Task: estimate the DFT-r2SCAN result for Ba₃Ag₂Sn₃ (Cmcm).
Answer: electrons per atom (filled shells, Sn 5p) 3.6 and band centre from the Fermi level (filled shells, Sn 5p) -1.42 eV